Computed values

## V_O near the interface of SiO2 on Si0.75Ge0.25(110), Si0.75Ge0.25 lattice-matched in plane to Si, a-SiO2 side, 5.1 Å from interface 1, site with 2 Si nearest neighbors
TASK results
remark: one site in one model; shallow levels aren't counted
lowest-energy charge state over the entire Si0.75Ge0.25 bandgap: 0.00 e